Crystal, Symmetry, System, experiment, Functional, Result
L21 Co2HfSi, -, transition: Curie, -, PBE force theorem, Curie–Weiss temperature from the magnetic force theorem 582 K; spin-wave bandwidth (magnetic force theorem) 674 meV; spin-wave stiffness constant (magnetic force theorem) 398 meV Å²
CoNi2Pt, I4/mmm, transition: Curie, -, PBE force theorem, Curie–Weiss temperature from the magnetic force theorem 1003 K; spin-wave bandwidth (magnetic force theorem) 168 meV; spin-wave stiffness constant (magnetic force theorem) 716 meV Å²
CsFeF4, P4/mmm, transition: Néel, CsFeF4 (α): Curie-Weiss temperature = -390 K (high-temperature fit), PBE force theorem, Curie–Weiss temperature from the magnetic force theorem -832 K; spin-wave bandwidth (magnetic force theorem) 116 meV; speed of spin waves within the force-theorem approach 49.0 km s⁻¹
LiFe6Ge6, P6/mmm, transition: Néel, -, PBE force theorem, Curie–Weiss temperature from the magnetic force theorem 738 K; spin-wave bandwidth (magnetic force theorem) 454 meV; speed of spin waves within the force-theorem approach 30.0 km s⁻¹